Simulation summary

We ran HSE06 on interstitial Pd inside the layer in free-standing monolayer 2H-MoSe2 (remark: the same atoms are lower as another defect; a hybrid suits the metal reservoir poorly; not checked against measurements) and found that its defect formation energy in the neutral charge state, with the Pd chemical potential set by fcc Pd is 4.82 eV.
When 2% biaxially compressed free-standing ML 2H-WSe2 containing one Mo_W defect is calculated with r2SCAN+rVV10 (remark: not checked against measurements), the E_f(q=0), references bcc Mo and bcc W is -0.43 eV.